{"compound": "GaN (gallium(III) nitride)", "system": "B–F complex (B_Ga–F_i), charge 0, spin 1/2, about Cs symmetry, nucleus: Ga with 4 N at 1.90 to 1.94 Å, 1.9 Å from the atom with the most spin, mean of 2 alike", "method": "PBEsol on HSE06 geometries", "remark": "the isotropic part lacks core polarization", "A_iso(⁶⁹Ga) [MHz]": -46.6, "anisotropic part (A∥ − a_iso)/2 of the ⁶⁹Ga hyperfine interaction [MHz]": 0.78}